Simulation summary

Vanadium substituting for aluminum in zinc-blende aluminum phosphide was studied in r2SCAN with HSE06 band edges (remark: less sure for a partly filled d or f shell; a charge may not be stable; this method missed its lab check), where its (-/0) charge transition level above the VBM equals 2.21 eV and its (-/0) charge transition level below the CBM equals 0.07 eV. The reaction Ge-Se + HBr → Ge-Br + H-Se of one molecule with one Ge-Se bond in GeSe2 (amorphous) (at the bond giving the lowest saddle point located) was studied in PBE0-D3(BJ) on r2SCAN+rVV10 geometries (remark: barely checked against measurements; a learned potential made the glass; probably about 0.2 eV too low, to judge by coupled cluster on molecules), where its activation energy Ea from the lowest-energy pre-reaction state at the bond equals 0.57 eV. C on Al's site next to Zn on Al's site in α-Al2O3 (space group R-3c) (charge -1, spin 1/2, about C1 symmetry, nucleus: O with 1 C at 1.39 Å and 3 Al at 1.95 to 2.22 Å, 1.39 Å from the atom with the most spin) was studied in DD-PBE0 on HSE06 geometries, where its isotropic hyperfine parameter a for ¹⁷O equals -16.4 MHz, its axial component of the ¹⁷O hyperfine tensor, (A∥ − A_iso)/2 equals -14.4 MHz, its nuclear quadrupole coupling constant of ¹⁷O equals -9.34 MHz and its Voronoi spin population of the atom equals 0.069 electrons. Within RPBE//rev-vdW-DF2, adsorbed Al(acac)I2 on the aluminum-terminated (10-11) face of Ni2Al3 (acac: acetylacetonate) (remark: the same calculation in rev-vdW-DF2 missed its lab check on binding energies; some starts fell apart, so it may be short-lived) is found to have a free energy of adsorption with harmonic vibrational contributions at 200 °C and 10 Pa of 0.65 eV, a free energy of adsorption with harmonic vibrational contributions at 300 °C and 10 Pa of 0.98 eV and a free energy of adsorption with harmonic vibrational contributions at 400 °C and 10 Pa of 1.31 eV. The reaction Si-N + CH3OH → Si-OCH3 + H-N of one molecule with one Si-N bond in Si2N2O (amorphous) (3-bond average, typical sites) was studied in r2SCAN+rVV10 (remark: barely checked against measurements; a learned potential made the glass; probably about 0.2 eV too low, to judge by coupled cluster on molecules; at some sites the attacked bond doesn't fully break; at some sites it includes the molecule's move from another atom, where it may react more easily), where its activation energy Ea from the lowest-energy pre-reaction state at the bond equals 1.97 eV. The band of the symmetric N-C stretch of CH3 bonded to N (3 modes per cell) at the reacting site after the step O-H* + Hf(NMe2)4 → O-Hf(NMe2)3* + HNMe2 on Si0.5Ge0.5(100) with OH bonded to each dimer's Si and H bonded to its Ge, alternating from side to side along the dimer row (in-plane cell area of 1.2 nm²) was studied in PBEsol (remark: not checked against measurements; one random arrangement of the alloy; the product may have lower forms; rough, from few k-points), where its IR intensity per cell summed over both in-plane directions equals 500 km/mol. Within rev-vdW-DF2, the N(CH3)2 adsorbate on the Co/Si-terminated CoSi(100) slab with a pre-existing Si adlayer of 12.8 atoms nm⁻² (in-plane cell area 1.17 nm²) (remark: this method missed its lab check on clean surfaces) is found to have an energy of formation from CH4(g), NH3(g) and H2(g) of 0.83 eV and a change in adsorption energy relative to the clean surface (positive = weaker binding) of 0.08 eV. The removal of one surface atom as GeCl2(g) on Ge(100)-(2×1), with one H on each dimer atom, after adsorbing 4.7 HCl per nm² (1.28 nm² cell) was studied in HSE06//r2SCAN+rVV10 (remark: not checked against measurements; a rebuilt layer, which a real surface needn't reach; an upper bound), where its energy of removal at the most favourable site found, using surface ligands where any are needed equals 0.62 eV. A nitrogen–nitrogen defect pair (N_O–N_O) in A-lanthanum oxide (charge +2, spin 1, on the O site with 6 La at a mean 2.73 Å and the O site with 4 La at a mean 2.39 Å, about Cs symmetry, nucleus: N with 1 N at 1.26 Å and 6 La at 2.69 to 3.08 Å, part of the defect and with the most spin) was studied in HSE06, where its integrated p spin density inside the atomic PAW sphere equals 0.504 electrons. Within r2SCAN, an In atom (bonded to 5 O; 3.74 Å from the defect) at an O vacancy holding one H (charge +1; as H on metal; the missing O was bonded to 3 In and 1 Ga; nearest metals In at 2.1 Å, In at 2.3 Å, In at 2.3 Å, Ga at 2.4 Å and Ga at 3.7 Å) in amorphous In-Ga-Zn-O (In:Ga:Zn = 3:2:1) (remark: such values missed their lab check, which had only other elements; a learned potential made the glass) is found to have a C_Q(¹¹⁵In) of 224 MHz and a quadrupolar asymmetry parameter ηQ of 0.75. Within PBE0-D3(BJ)/SMD//B3LYP-D4, the aqueous-phase reaction of H3PO4, aided by H3O⁺, with the silicon nitride model compound Si(NH2)F2-NHSiH3 to break the Si–N bond (explicit solvation by 3 extra waters, 1 molar etchant in preassociated form, associative channel) (remark: this method missed its lab check) is found to have a G(INT4, adduct) − G(separated reactants) at 25 °C of -71.3 kJ mol⁻¹, a relative Gibbs energy of transition state 5 (Si–N scission, 25 °C, separated reactants = 0) of -20.1 kJ mol⁻¹ and a G(product complex) − G(separated reactants) at 25 °C of -85.9 kJ mol⁻¹. Within BEEF-vdW on rev-vdW-DF2 geometries, an ordered monolayer of the silanetriol C10H7F17O3Si (O-H* + R-Si(OH)3 → O-Si(OH)2R* + H2O, R = 1H,1H,2H,2H-perfluorodecyl) on Si(111), with one OH on each top Si atom (molecular coverage 2.23 nm⁻², 2 per periodic cell) (remark: not checked against measurements; the silanes aren't cross-linked) is found to have an energy change per molecule on reaction of the gas with the uncoated surface (negative if energy is released) of -1.51 eV. gaseous Mo(O)Me (name: methyloxomolybdenum) was studied in binary-encounter-Bethe (BEB) theory on G0W0 levels//ωB97X-D3(BJ) (remark: not checked against measurements), where its total electron ionization cross section at 8 eV equals 0.0244 Å², its total electron ionization cross section at 10 eV equals 0.361 Å², its total electron ionization cross section at 12 eV equals 1.00 Å², its total electron ionization cross section at 15 eV equals 2.33 Å², its total electron ionization cross section at 20 eV equals 4.73 Å² and its total electron ionization cross section at 30 eV equals 7.76 Å². Within LAK on r2SCAN geometries, an O atom (bonded to 3 Ga; 3.27 Å from the defect) at an O vacancy holding one H (charge -1; as H on metal; the missing O was bonded to 2 Ga and 1 Zn; nearest metals Ga at 1.6 Å, Ga at 1.6 Å, Zn at 2.3 Å, Ga at 2.9 Å and Ga at 3.1 Å) in amorphous GaZnO_x (Ga/Zn = 5/1) (remark: such values missed their lab check; a learned potential made the glass; metals trap two of the electrons) is found to have a C_Q (e²qQ/h) of ¹⁷O of 5.31 MHz. cubic (B1) AlN with 18.8% Be on the cation sublattice and 6.25% compensating vacancies on the N sublattice (cell and ions relaxed to zero stress, single Al39Be9N45 SQS cell) was studied in r2SCAN+rVV10 (remark: not checked against measurements), where its lattice parameter a equals 4.023 Å. An aluminum–zirconium defect pair (Al_Si–Zr_Si) in alpha-quartz silica (space group P3221) (lowest-energy configuration for each charge state) was studied in r2SCAN (remark: the supercell may bias an open shell's anisotropy; not checked against measurements), where its slope of the defect formation energy versus biaxial strain in the (001) plane (tensile positive) for charge state 0 equals -119 meV/%, its dE_f/dε for uniaxial stress ∥ [100] (ε > 0 in tension, q = 0, min. over orientations) equals -83 meV/% and its dE_f/dε for uniaxial stress ∥ [100] (ε > 0 in tension, q = 0, max. over orientations) equals -6 meV/%. the reaction SiH3CH3* → CH3* + SiH3* on Si-terminated IrSi(011) (axes b < a < c) precovered with 5.1 F per nm² (in-plane cell area 1.57 nm²) was studied in rev-vdW-DF2 (remark: this method missed its lab check on clean surfaces' barriers; the barrier may be too high, as the path starts above the reactants' lowest state; the surface itself rearranges; the layer rearranges into a higher form than its reference, and a lower one may exist), where its Ea of the reverse step, with the products adsorbed apart as the reference equals 3.74 eV and its ETS − E(gas-phase reactant) equals 2.30 eV. The band of the antisymmetric deformation of CH3 bonded to In (mixed with the antisymmetric deformation of CH3 bonded to Ru; 4 modes per cell) at the reacting site after the step InMe3 → InMe2* + Me* on ruthenium(0001) carrying a quarter monolayer of oxygen in hcp hollows, (2×2) (in-plane cell area of 1.0 nm²) was studied in PBEsol (remark: such values missed their lab check in r2SCAN+rVV10; another conformer than in r2SCAN+rVV10; the product may have lower forms), where its intensity-weighted centroid of the harmonic frequencies equals 1371 cm^-1. Within HSE06, P on Si's site with added H near the interface of HfSiO4 on Si(001) (3.2 Å into the Si from interface 1, the upper (001) face of Si against HfSiO4) (remark: one site in one model; its depth differs with its charge; not checked against measurements) is found to have a binding energy Eb referenced to an isolated H atom, positive for a bound state, with the defect charge unchanged at +1 of 1.34 eV, an energy gained on binding a free hydrogen atom when the Fermi level lies at the valence band maximum of silicon of 2.48 eV and a binding energy Eb with respect to a free H atom (EF at Si mid-gap, Eb > 0 if bound) of 1.92 eV. TiO2 in the rutile structure with Zn on 1 of the Ti sites and F on 2 of the O sites in 16 formula units (space group Cm, lowest-energy configuration sampled, fully relaxed at zero pressure, a ≤ b in the parent rutile frame) was studied in PBEsol (remark: not checked against measurements; functionals disagree on whether it's polar; undoped rutile TiO2 comes out much too soft; includes local shifts around the defects), where its mean polar displacement Δ_Ti along a equals 0.009 Å, its avg. Ti polar shift ∥ b equals 0.009 Å and its mean polar displacement Δ_Ti along c equals 0.023 Å. Within r2SCAN ΔSCF on r2SCAN+rVV10 geometries, a C atom (in C4H10Al; bonded to 3 H and C; 1.5 Å above the adsorbate-free surface's top heavy atom) of reacted AlEt3 (split into C4H10Al (on O) and C2H5 (on Zn)) on hydroxylated (0001) surface of wurtzite ZnO with 5.6 bridging OH groups per nm² (surface coverage 0.92 nm⁻²) (remark: its lab check passed, but had no case like this; the slab has an unscreened polarization field; the slab's own field lowers the top's lines by roughly 0.2 eV against the substrate's; other products may be lower) is found to have a C 1s core-level binding energy (CLBE, from the surface's pre-adsorption vacuum level, aligned to one measured peak) of 288.13 eV. Within ωB97M-V/C-PCM//B3LYP-D4, the aqueous cleavage of the Si-C bond of SiF3-C2H5 (a cluster model of a low-k film, as made or after a plasma) by HF2⁻ (microsolvated by 3 extra waters, 1 mol/L etchant, associative route) (remark: this method missed its lab check) is found to have a G(product complex) − G(separated reactants) at 25 °C of -100.6 kJ mol⁻¹. A silicon–vacancy defect pair (Si_Ga–Vac_Ga) in zinc-blende gallium arsenide (space group F-43m) (charge -1, spin 1/2, about C1 symmetry, nucleus: Ga with 4 As at 2.45 to 2.48 Å, 2.45 Å from the atom with the most spin) was studied in DD-PBE0 on HSE06 geometries, where its Voronoi spin population of the atom equals 0.016 electrons. a threefold-coordinated Ge atom with three O neighbors and a dangling bond in the vicinity of the nitrided-GeO2/Ge(001) interface (5.1 Å into the amorphous GeO2 from interface 1, total charge 0, reaction: Ge• + HF → Ge-F + H) was studied in r2SCAN + harmonic transition-state theory (remark: one path at one site in one model; the released atom ends up bonded, not free; only H's modes are counted; no tunnelling; not checked against measurements), where its hydrogen-to-deuterium isotope effect on the forward reaction rate at 125 °C equals 4.9, its hydrogen-to-deuterium isotope effect on the forward reaction rate at 400 °C equals 2.6, its hydrogen-to-deuterium isotope effect on the backward reaction rate at 125 °C equals 2.2 and its hydrogen-to-deuterium isotope effect on the backward reaction rate at 400 °C equals 1.7.